First-principles data

scalar-relativistic CCSD(T) run on neutral Co atom interacting with a second neutral Co atom in vacuum, lowest-energy electronic solution found, classical scattering integral over the repulsive part of the pair potential, energy as ECM (remark: not checked against measurements) finished: momentum-transfer cross section (at 100 eV) = 3.05 Å², momentum-transfer cross section (at 300 eV) = 1.91 Å², momentum-transfer cross section (at 1000 eV) = 1.04 Å², momentum-transfer cross section (at 3000 eV) = 0.558 Å²
scalar-relativistic r²SCAN run on potassium–silver neutral-atom pair in isolation, lowest-energy electronic solution found, classical scattering integral over the repulsive part of the pair potential, energy as ECM (remark: not checked against measurements) finished: momentum-transfer cross section (at 100 eV) = 4.07 Å², momentum-transfer cross section (at 300 eV) = 2.48 Å², momentum-transfer cross section (at 1000 eV) = 1.35 Å², momentum-transfer cross section (at 3000 eV) = 0.666 Å²
scalar-relativistic PBE0 run on osmium–lead neutral-atom pair in isolation, lowest-energy electronic solution found, classical scattering integral over the repulsive part of the pair potential, energy as ECM (remark: not checked against measurements) finished: momentum-transfer cross section (at 100 eV) = 6.00 Å², momentum-transfer cross section (at 300 eV) = 3.97 Å², momentum-transfer cross section (at 1000 eV) = 2.34 Å², momentum-transfer cross section (at 3000 eV) = 1.36 Å²
scalar-relativistic PBE0 run on an isolated pair of neutral Cl and Cd atoms, lowest electronic state found, classical scattering by the repulsive part of the potential, by centre-of-mass energy (remark: not checked against measurements) finished: momentum-transfer cross section (at 100 eV) = 4.02 Å², momentum-transfer cross section (at 300 eV) = 2.44 Å², momentum-transfer cross section (at 1000 eV) = 1.31 Å²
scalar-relativistic PBE0 run on strontium–xenon neutral-atom pair in isolation, lowest-energy electronic solution found, classical scattering integral over the repulsive part of the pair potential, energy as ECM (remark: not checked against measurements) finished: momentum-transfer cross section (at 100 eV) = 6.20 Å², momentum-transfer cross section (at 300 eV) = 3.64 Å², momentum-transfer cross section (at 1000 eV) = 1.91 Å², momentum-transfer cross section (at 3000 eV) = 1.01 Å²
scalar-relativistic MP2 run on manganese–iron neutral-atom pair in isolation, lowest-energy electronic solution found, classical scattering integral over the repulsive part of the pair potential, energy as ECM (remark: not checked against measurements; less sure, as one determinant describes the pair poorly; far from CCSD(T), as second order isn't enough) finished: momentum-transfer cross section (at 100 eV) = 2.83 Å², momentum-transfer cross section (at 300 eV) = 1.82 Å², momentum-transfer cross section (at 1000 eV) = 1.01 Å², momentum-transfer cross section (at 3000 eV) = 0.531 Å²
scalar-relativistic MP2 run on strontium–cadmium neutral-atom pair in isolation, lowest-energy electronic solution found, classical scattering integral over the repulsive part of the pair potential, energy as ECM (remark: not checked against measurements; less sure, as one determinant describes the pair poorly) finished: momentum-transfer cross section (at 100 eV) = 5.06 Å², momentum-transfer cross section (at 300 eV) = 3.16 Å², momentum-transfer cross section (at 1000 eV) = 1.79 Å², momentum-transfer cross section (at 3000 eV) = 0.941 Å²
scalar-relativistic PBE0 run on technetium–osmium neutral-atom pair in isolation, lowest-energy electronic solution found, classical scattering integral over the repulsive part of the pair potential, energy as ECM (remark: not checked against measurements) finished: momentum-transfer cross section (at 100 eV) = 4.73 Å², momentum-transfer cross section (at 300 eV) = 3.26 Å², momentum-transfer cross section (at 1000 eV) = 1.96 Å², momentum-transfer cross section (at 3000 eV) = 1.10 Å²
scalar-relativistic MP2 run on chromium–tin neutral-atom pair in isolation, lowest-energy electronic solution found, classical scattering integral over the repulsive part of the pair potential, energy as ECM (remark: not checked against measurements; less sure, as one determinant describes the pair poorly) finished: momentum-transfer cross section (at 100 eV) = 4.56 Å², momentum-transfer cross section (at 300 eV) = 2.75 Å², momentum-transfer cross section (at 1000 eV) = 1.44 Å², momentum-transfer cross section (at 3000 eV) = 0.759 Å²
scalar-relativistic ωB97M-V run on antimony–hafnium neutral-atom pair in isolation, lowest-energy electronic solution found, classical scattering integral over the repulsive part of the pair potential, energy as ECM (remark: not checked against measurements) finished: momentum-transfer cross section (at 100 eV) = 5.65 Å², momentum-transfer cross section (at 300 eV) = 3.61 Å², momentum-transfer cross section (at 1000 eV) = 2.05 Å², momentum-transfer cross section (at 3000 eV) = 1.16 Å²
scalar-relativistic PBE0 run on oxygen–cesium neutral-atom pair in isolation, lowest-energy electronic solution found, classical scattering integral over the repulsive part of the pair potential, energy as ECM (remark: not checked against measurements) finished: momentum-transfer cross section (at 100 eV) = 3.17 Å², momentum-transfer cross section (at 300 eV) = 1.93 Å², momentum-transfer cross section (at 1000 eV) = 0.934 Å², momentum-transfer cross section (at 3000 eV) = 0.428 Å²
scalar-relativistic Hartree-Fock run on tin–antimony neutral-atom pair in isolation, lowest-energy electronic solution found, classical scattering integral over the repulsive part of the pair potential, energy as ECM (remark: not checked against measurements) finished: momentum-transfer cross section (at 100 eV) = 5.62 Å², momentum-transfer cross section (at 300 eV) = 3.67 Å², momentum-transfer cross section (at 1000 eV) = 2.09 Å², momentum-transfer cross section (at 3000 eV) = 1.12 Å²
scalar-relativistic CCSD(T) run on calcium–iodine neutral-atom pair in isolation, lowest-energy electronic solution found, classical scattering integral over the repulsive part of the pair potential, energy as ECM (remark: not checked against measurements) finished: momentum-transfer cross section (at 100 eV) = 5.15 Å², momentum-transfer cross section (at 300 eV) = 3.00 Å², momentum-transfer cross section (at 1000 eV) = 1.48 Å², momentum-transfer cross section (at 3000 eV) = 0.730 Å²
scalar-relativistic r²SCAN run on an isolated pair of neutral Li and Al atoms, lowest electronic state found, classical scattering by the repulsive part of the potential, by centre-of-mass energy (remark: not checked against measurements) finished: momentum-transfer cross section (at 100 eV) = 1.33 Å², momentum-transfer cross section (at 300 eV) = 0.626 Å², momentum-transfer cross section (at 1000 eV) = 0.202 Å², momentum-transfer cross section (at 3000 eV) = 0.0608 Å²
scalar-relativistic CCSD(T) run on hydrogen–oxygen neutral-atom pair in isolation, lowest-energy electronic solution found, classical scattering integral over the repulsive part of the pair potential, energy as ECM (remark: not checked against measurements) finished: momentum-transfer cross section (at 100 eV) = 0.374 Å², momentum-transfer cross section (at 300 eV) = 0.151 Å², momentum-transfer cross section (at 1000 eV) = 0.0382 Å²
scalar-relativistic CCSD(T) run on aluminum–nickel neutral-atom pair in isolation, lowest-energy electronic solution found, classical scattering integral over the repulsive part of the pair potential, energy as ECM (remark: not checked against measurements; less sure, as one determinant describes the pair poorly) finished: momentum-transfer cross section (at 100 eV) = 2.80 Å², momentum-transfer cross section (at 300 eV) = 1.70 Å², momentum-transfer cross section (at 1000 eV) = 0.825 Å², momentum-transfer cross section (at 3000 eV) = 0.379 Å²